Computed values

GGA-PBE gives ordered K4Sb0.5P2.5 (Amm2) an average P nearest-neighbor distance of 2.320 Å. GGA-PBEsol gives InBAl2Sb3P (Amm2) an average P nearest-neighbor distance of 2.221 Å.